First-principles data

[HSE06] Ag on Mo's site in free-standing monolayer 2H-MoTe2 (remark: not checked against measurements): formation energy of the uncharged defect relative to face-centred cubic silver and body-centred cubic molybdenum = 3.95 eV
[r²SCAN+rVV10] F-on-S substitutional defect in unsupported monolayer 2H-MoS2 subjected to 2% equibiaxial compression (remark: a lower bound, as the guest's own compounds aren't counted; not checked against measurements): neutral defect formation energy (Mo-rich, F from F2 gas) = -2.12 eV, neutral defect formation energy (S-rich, F from F2 gas) = -0.76 eV
[HSE06] substitutional Co on the Zr site in freestanding 1T-ZrS2 monolayer (remark: a hybrid suits the metal reservoir poorly; not checked against measurements): formation energy when neutral (from hcp Co and hcp Zr) = 5.42 eV
[rev-vdW-DF2] Ni on W's site beside a vacancy of Se in free-standing monolayer 2H-WSe2 (remark: a lower bound, as the guest's own compounds aren't counted; not checked against measurements): formation energy of the neutral defect under W-rich conditions, with μ_Ni referenced to fcc Ni = 3.80 eV, formation energy of the neutral defect under Se-rich conditions, with μ_Ni referenced to fcc Ni = 3.06 eV
[HSE06] substitutional defect Ti_Se in an unsupported InSe sheet one monolayer thick (remark: the same atoms are lower as another defect; a lower bound, as the guest's own compounds aren't counted; not checked against measurements): zero-charge defect formation energy, indium-rich growth conditions, bulk hcp Ti as reference phase = 2.33 eV, zero-charge defect formation energy, selenium-rich growth conditions, bulk hcp Ti as reference phase = 3.62 eV
[HSE06] isolated boron adatom on an unsupported 2H-MoSe2 monolayer (remark: the same atoms are lower as another defect; not checked against measurements): neutral formation energy referenced to α-B = 3.62 eV
[r²SCAN+rVV10] W-site Ni paired with a neighbouring S vacancy in free-standing ML 2H-WS2 (remark: a lower bound, as the guest's own compounds aren't counted; not checked against measurements): formation energy of the neutral defect under W-rich conditions, with μ_Ni referenced to fcc Ni = 4.46 eV, formation energy of the neutral defect under S-rich conditions, with μ_Ni referenced to fcc Ni = 3.19 eV
[r²SCAN+rVV10] an adatom of K on free-standing monolayer PdSe2 (pentagonal) (remark: not checked against measurements): neutral defect formation energy referenced to bcc K = -1.22 eV